First-principles data

With PBE, we obtain for a neutral Ti vacancy in TiNb2TaSi4 in Pmm2 (32-atom cell, from the pure elements) (remark: doubtful: it includes the strain energy of another functional's geometry) a defect formation energy of 2.0 eV.
Calculations on neutral H<sub>i</sub> in Co<sub>5</sub>NaO<sub>3</sub>F<sub>5</sub> in Cm, no. 8 (28-atom cell, from the pure elements) with PBE (remark: not the ground state) yield a defect formation energy of -0.1 eV.
Calculations on neutral Va<sub>P</sub> in AlAuPt<sub>10</sub>P<sub>2</sub> in Pmmm, no. 47 (28-atom cell, from the pure elements) with PW91 (remark: doubtful: it includes the strain energy of another functional's geometry) yield a defect formation energy of 2.7 eV.
Calculations on neutral Va<sub>Sn</sub> in SnSi<sub>2</sub>Ge<sub>3</sub> in P3m1, no. 156 (24-atom cell, from the pure elements) with PBE yield a defect formation energy of 1.7 eV.
With RPBE, we obtain for neutral Va<sub>Sn</sub> (next to 1 Ge and 3 Sn) in GeSn<sub>7</sub> in P-43m, no. 215 (32-atom cell, Sn-rich) (remark: doubtful: it includes the strain energy of another functional's geometry) a defect formation energy of 1.5 eV.
With PBEsol, we obtain for neutral Va<sub>W</sub> in WTaO<sub>4</sub> in Cmmm, no. 65 (24-atom cell, from the pure elements) a defect formation energy of 0.7 eV.
Calculations on neutral Mg<sub>Al</sub> (site 2 of 2) in Al<sub>3</sub>MgB<sub>8</sub> in Pmmm, no. 47 (48-atom cell, from the pure elements) with PBE (remark: doubtful: it includes the strain energy of another functional's geometry) yield a defect formation energy of -0.5 eV.
With PET-OMat-S (machine-learned potential), we obtain for a neutral Se-on-Ta antisite (6-fold site) in Ta2NbSe2Te4 in Cm (27-atom cell, from the pure elements) (remark: doubtful: it includes the strain energy of another functional's geometry) a defect formation energy of 2.9 eV.